Computed values

Compound; Case; Method; Remark; Relative contribution of O orbitals to the VB edge; Ti character of the CBM; O character of the CBM
La/K co-doped perovskite CaTiO3 (1 La_Ca + 1 K_Ca per 8 f.u.); lowest arrangement found, stress-free, space group R3; r2SCAN+rVV10; not checked against measurements; 0.97; 0.91; 0.07